a-Ga₂O₃, Ga atom (with a share of the trapped electrons; neighbours O at 1.89, 1.95 and 2.00 Å; nearest metal Ga at 2.48 Å; 1.83 Å from the defect) at an O vacancy holding one H (charge -1; as H on metal; the missing O was bonded to 3 Ga; nearest metals Ga at 1.5 Å, Ga at 1.8 Å, Ga at 2.2 Å, Ga at 3.3 Å and Ga at 3.4 Å) by DFT-r2SCAN (remark: a learned potential made the glass; metals trap two of the electrons) -> increase in s-electron count within the atomic sphere relative to the same atom without the defect 0.15
In-Ga-Zn oxide (amorphous, 1:3:6 metal atomic ratio), Zn atom (with a share of the trapped electrons; neighbours O at 1.89, 2.04 and 2.14 Å; nearest metal Zn at 2.39 Å; 3.36 Å from the defect) at interstitial H (charge -1; as a hydroxyl; nearest metals Zn at 2.2 Å, Zn at 2.4 Å, Ga at 2.4 Å, Zn at 2.7 Å and Zn at 2.8 Å) by DFT-r2SCAN (remark: a learned potential made the glass; metals trap two of the electrons, and in HSE06 such forms are almost never as stable as charge +1; includes a lasting rearrangement of the glass) -> increase in s-electron count within the atomic sphere relative to the same atom without the defect 0.10
amorphous In-Ga-O with In:Ga = 1:1, In atom (with a share of the trapped electrons; neighbours O at 2.15, 2.15, 2.16 and 2.32 Å; nearest metal Ga at 2.96 Å; 1.74 Å from the defect) at an O vacancy (charge 0; the missing O was bonded to 3 In and 1 Ga; nearest metals In at 1.7 Å, Ga at 1.8 Å, In at 2.2 Å, In at 2.6 Å and Ga at 3.0 Å) by DFT-r2SCAN (remark: a learned potential made the glass) -> increase in s-electron count within the atomic sphere relative to the same atom without the defect 0.12
amorphous Ga-Zn-O with Ga:Zn = 5:1, Ga atom (with a share of the trapped electrons; neighbours O at 1.88, 1.90 and 1.97 Å; nearest metal Ga at 2.49 Å; 1.21 Å from the defect) at an O vacancy (charge 0; the missing O was bonded to 3 Ga; nearest metals Ga at 1.2 Å, Ga at 1.7 Å, Ga at 2.6 Å, Ga at 3.1 Å and Ga at 3.1 Å) by DFT-r2SCAN (remark: a learned potential made the glass; includes a lasting rearrangement of the glass) -> increase in s-electron count within the atomic sphere relative to the same atom without the defect 0.08
amorphous In-Zn oxide (In:Zn = 1:2), Zn atom (with a share of the trapped electrons; neighbours O at 1.94, 1.99 and 2.17 Å; nearest metal Zn at 2.44 Å; 1.83 Å from the defect) at an O vacancy holding one H (charge -1; as H on metal; the missing O was bonded to 4 Zn; nearest metals Zn at 1.8 Å, Zn at 1.8 Å, Zn at 2.0 Å, Zn at 2.1 Å and Zn at 2.9 Å) by DFT-r2SCAN (remark: a learned potential made the glass; it may ionize in a larger cell; metals trap two of the electrons, and in HSE06 such forms are almost never as stable as charge +1) -> increase in s-electron count within the atomic sphere relative to the same atom without the defect 0.06
In-Ga-Zn oxide (amorphous, 4:1:1 metal atomic ratio), In atom (with a share of the trapped electrons; neighbours O at 2.08, 2.18, 2.21 and 2.23 Å; nearest metal In at 2.99 Å; 1.88 Å from the defect) at an O vacancy with one H 4.0 Å away (charge -1; as H on metal; the missing O was bonded to 4 In; the metals nearest to the vacant site are In at 1.7 Å, In at 1.9 Å, In at 2.0 Å, Zn at 3.7 Å and Ga at 3.8 Å) by DFT-r2SCAN (remark: a learned potential made the glass; metals trap two of the electrons, and in HSE06 such forms are almost never as stable as charge +1) -> increase in s-electron count within the atomic sphere relative to the same atom without the defect 0.07
amorphous In-Zn-O with In:Zn = 1:3, Zn atom (with a share of the trapped electrons; neighbours O at 1.98, 1.98 and 2.00 Å; nearest metal In at 2.82 Å; 3.89 Å from the defect) at interstitial H (charge -1; as a hydroxyl; nearest metals Zn at 2.4 Å, Zn at 2.7 Å, Zn at 2.7 Å, In at 2.8 Å and In at 2.9 Å) by DFT-r2SCAN (remark: a learned potential made the glass; it may ionize in a larger cell; metals trap two of the electrons, and in HSE06 such forms are almost never as stable as charge +1; includes a lasting rearrangement of the glass) -> increase in s-electron count within the atomic sphere relative to the same atom without the defect 0.05
amorphous In-Ga-O with In:Ga = 1:5, Ga atom (with a share of the trapped electrons; neighbours O at 1.92, 1.92 and 1.92 Å; H at 1.83 Å; nearest metal Ga at 2.45 Å; 1.28 Å from the defect) at an O vacancy holding one H (charge -1; as H on metal; the missing O was bonded to 1 In and 2 Ga; nearest metals Ga at 1.3 Å, Ga at 1.8 Å, In at 2.4 Å, Ga at 3.1 Å and Ga at 3.6 Å) by DFT-r2SCAN (remark: a learned potential made the glass; the structure isn't a minimum in HSE06; it may ionize in a larger cell; metals trap two of the electrons, and in HSE06 such forms are almost never as stable as charge +1) -> increase in s-electron count within the atomic sphere relative to the same atom without the defect 0.04